Crystal	Space group	System	Theory	Remark	Result	measured
SrY₂S₃	P3̄m1, no. 164	P3m1 chemical order, 33% hetero-pairs	DFT-r2SCAN	doubtful: a label or description may not fit the structure that was computed	density of states within about 0.4 eV of the Fermi level 0.345 states/eV per atom; energy relative to the P-3m1 order with 33% unlike pairs 5.374 meV/atom	-
WPtGe	Pnma, no. 62	-	optB88-vdW	-	density of states within about 0.4 eV of the Fermi level 0.630 states/eV per atom	-
Ru₄O₅	Cmcm, no. 63	-	DFT-HSE06	-	density of states within about 0.4 eV of the Fermi level 0.236 states/eV per atom	-
MnF₃	Pm3̄m, no. 221	magnetic moments reversed on every other (001) plane	vdW-DF-cx	-	density of states within about 0.4 eV of the Fermi level 0.209 states/eV per atom; largest spin moment on one atom 3.575 μB	MnF3 (monoclinic, C2/c): ordered moment = 4 μB (for Mn, 4.2 K)
ordered MoTaS₁.₅Te₂.₅	P3m1, no. 156	lattice parameters set to Mo₂V₂S₃Te₅ values	DFT-r2SCAN	-	density of states within about 0.4 eV of the Fermi level 0.353 states/eV per atom; spin polarisation near the Fermi level -11.07 %; largest spin moment on one atom 0.395 μB	-
Ag₄CuAuBi₂Te₈	I4̄m2, no. 119	-	LAK	-	density of states within about 0.4 eV of the Fermi level 0.564 states/eV per atom	-
NbIrSi	Pnma	-	DFT-PBEsol	-	density of states within about 0.4 eV of the Fermi level 0.392 states/eV per atom; shear modulus (Hill average) 131.7 GPa; Young's modulus (Hill average) 338.7 GPa; Poisson's ratio (Hill average) 0.286; longitudinal speed of sound in a polycrystal 6.087 km/s; transverse speed of sound in a polycrystal 3.333 km/s	-
V3Se	I-42m	on the lattice of V3S	DFT-r2SCAN	-	density of states within about 0.4 eV of the Fermi level 0.777 states/eV per atom	-
ZrPt₃Se₆Te₂	P3m1, no. 156	-	SCAN+rVV10	-	density of states within about 0.4 eV of the Fermi level 0.244 states/eV per atom	-
TaW₃SSe₇	Cm, no. 8	-	GFN1-xTB (tight binding)	-	density of states within about 0.4 eV of the Fermi level 0.429 states/eV per atom	-
Pt4CoNi	P4/nmm	-	DFT-PBEsol	-	density of states within about 0.4 eV of the Fermi level 1.218 states/eV per atom; spin polarisation near the Fermi level -35.35 %; largest spin moment on one atom 2.010 μB	-
Ag₂InSbSe₄	Cccm, no. 66	-	DFT-PBEsol	-	density of states within about 0.4 eV of the Fermi level 0.252 states/eV per atom; energy relative to the I-4m2 order -9.455 meV/atom	-
MnSiN2	R-3m	-	PBEsol+SOC	not the ground state	density of states within about 0.4 eV of the Fermi level 0.440 states/eV per atom; largest spin moment on one atom 2.616 μB; largest orbital moment on one atom, in size 0.014 μB	-
ordered Mo₀.₅W₀.₅Ir₃Ge₄	R3, no. 146	at a pressure of 8 GPa	DFT-PBEsol	-	density of states within about 0.4 eV of the Fermi level 0.525 states/eV per atom	-
Mg₂GdCu	I4/mmm, no. 139	lattice parameters set to Mg₂GdAg values	DFT-r2SCAN	-	density of states within about 0.4 eV of the Fermi level 0.489 states/eV per atom; shear modulus (Hill average) 10.59 GPa; Young's modulus (Hill average) 29.06 GPa; largest spin moment on one atom 7.442 μB; Poisson's ratio (Hill average) 0.372; longitudinal speed of sound in a polycrystal 3.197 km/s	-
Na₂VS₂F	C2/m, no. 12	-	TM	-	density of states within about 0.4 eV of the Fermi level 0.312 states/eV per atom; largest spin moment on one atom 1.601 μB	-
Ti5NbCu6	Immm	-	DFT-HSE06	-	density of states within about 0.4 eV of the Fermi level 0.696 states/eV per atom	-
W₆Ni₇	R3̄m, no. 166	+1.5% (0001) biaxial strain	DFT (LDA)	-	density of states within about 0.4 eV of the Fermi level 1.115 states/eV per atom	-
Ba₃Ta₂CrO₉	P3̄m1, no. 164	under uniaxial strain of +2% in the [0001] direction	r²SCAN-L	-	density of states within about 0.4 eV of the Fermi level 0.156 states/eV per atom; spin polarisation near the Fermi level -66.42 %; largest spin moment on one atom 2.364 μB	-
Nb5Ir7	Pmm2	+3.6% biaxial strain in the (001) plane, other dimensions held	MS-PBEl	-	density of states within about 0.4 eV of the Fermi level 0.866 states/eV per atom	-
ordered Ta₀.₅Nb₀.₅NiSi	Pmn2₁, no. 31	at a pressure of 12 GPa	DFT-PBEsol	-	density of states within about 0.4 eV of the Fermi level 0.559 states/eV per atom	-
Ti3Cu4SiGe	P-6	-	DFT-r2SCAN	-	density of states within about 0.4 eV of the Fermi level 0.488 states/eV per atom	-
SrLa2Al2Ge4	P-1	P-1 order	DFT-r2SCAN	-	density of states within about 0.4 eV of the Fermi level 0.417 states/eV per atom; energy relative to the Cm order -5.276 meV/atom	-
Ta₂TiMo₉	Immm, no. 71	lattice parameters set to Hf₂TiMo₉ values	DFT-r2SCAN	-	density of states within about 0.4 eV of the Fermi level 0.543 states/eV per atom	-